* CuSiY [Pmmm], neutral interstitial B, calculated in a cell of 24 atoms: HSE06 density of states within about 0.4 eV of the Fermi level 0.366 states/eV per atom
* Co3Sn7 [Im-3m]: SCAN+rVV10 density of states within about 0.4 eV of the Fermi level 0.425 states/eV per atom
* C₃HfN₃Ti₅ [P4mm], neutral antisite C on the N sublattice (site 3 of 3), calculated in a cell of 48 atoms: v2-sregTM density of states within about 0.4 eV of the Fermi level 0.298 states/eV per atom
* Sc4ZrO [P-1], neutral Zr interstitial, 36-atom cell: r²SCAN density of states within about 0.4 eV of the Fermi level 0.998 states/eV per atom
* LaP₂Y [R3̄m]: HSE06 density of states within about 0.4 eV of the Fermi level 0.059 states/eV per atom
* N₂OZr₆ [Pnnm], neutral N vacancy defect, calculated in a cell of 36 atoms: HSE06 density of states within about 0.4 eV of the Fermi level 0.484 states/eV per atom
* O₆Sc₃Zr [P2₁/m]: HSE06 (remark: doubtful: the average over energy may be far from the value at the Fermi level itself, and can even change the other way) density of states within about 0.4 eV of the Fermi level 0.040 states/eV per atom
* AgAl₃Ti₂ [C2/m], Cu atom occupying an Ag lattice site, substitution level 1/6: HSE06 density of states within about 0.4 eV of the Fermi level 0.329 states/eV per atom
* Al₂C₄W₃Zr₃ [P3̄m1], Hf atom occupying a Zr lattice site (6-fold site), substitution level 1/12: PBEsol density of states within about 0.4 eV of the Fermi level 0.371 states/eV per atom
* Al₂Ti [Cmmm]: HSE12s density of states within about 0.4 eV of the Fermi level 0.349 states/eV per atom
* AsSc₂Se [P6₃/mmc]: PBEsol density of states within about 0.4 eV of the Fermi level 0.416 states/eV per atom, shear modulus (Hill average) 59.30 GPa, Young's modulus (Hill average) 146.1 GPa, elastic constant C11 152.1 GPa, elastic constant C12 51.62 GPa, elastic constant C13 61.72 GPa
* Ba₄In₆Sr [P6̄m2]: PBEsol density of states within about 0.4 eV of the Fermi level 0.700 states/eV per atom
* Mn2Pd4SnSb [R-3m], Cd substituting for Sb, 1 in 4: PBEsol density of states within about 0.4 eV of the Fermi level 0.478 states/eV per atom, spin polarisation near the Fermi level -18.22 %, net spin moment of the cell 33.22 μB, largest spin moment on one atom 3.959 μB
* fcc silver, Ir at a substitutional site, substitution level 1/27: PBEsol (remark: doubtful) density of states within about 0.4 eV of the Fermi level 0.263 states/eV per atom
* MAX-phase CGaV₂, S atom occupying a C lattice site, substitution level 1/8: HSE06 density of states within about 0.4 eV of the Fermi level 0.437 states/eV per atom
* BiMg₆Sn₅ [C2/m], neutral Mg vacancy defect (next to 2 Bi, 4 Mg and 6 Sn), calculated in a cell of 24 atoms: HSE06 density of states within about 0.4 eV of the Fermi level 0.355 states/eV per atom
* AuTa₂ [Fmmm], Zr atom occupying a Ta lattice site, doped with 12.5% zirconium: BLYP density of states within about 0.4 eV of the Fermi level 0.747 states/eV per atom
* SrCaAuSi3 [Fmmm], neutral Ca vacancy, 24-atom cell: r²SCAN+SOC density of states within about 0.4 eV of the Fermi level 0.275 states/eV per atom
* GePt₉Ti₂ [P4/mmm], Ni atom occupying a Pt lattice site (site 1 of 4), substitution level 1/18: r²SCAN density of states within about 0.4 eV of the Fermi level 0.519 states/eV per atom
* NaBa3P [P63/mmc]: r²SCAN density of states within about 0.4 eV of the Fermi level 0.941 states/eV per atom
* IrSn2 [Fm-3m], Ni substituting for Sn, 1 in 16: r²SCAN density of states within about 0.4 eV of the Fermi level 0.476 states/eV per atom
* YB₄ (yttrium tetraboride) [P4/mbm]: HSEsol density of states within about 0.4 eV of the Fermi level 0.093 states/eV per atom
* AgPt₅Si [P4/mmm]: optB86b-vdW density of states within about 0.4 eV of the Fermi level 0.732 states/eV per atom
* FeMn₅Ni₄ [P4/m], neutral antisite Mn on the Ni sublattice, calculated in a cell of 30 atoms: PBEsol (remark: doubtful) density of states within about 0.4 eV of the Fermi level 0.991 states/eV per atom, spin polarisation near the Fermi level -5.09 %, net spin moment of the cell 58.4 μB, largest spin moment on one atom 3.416 μB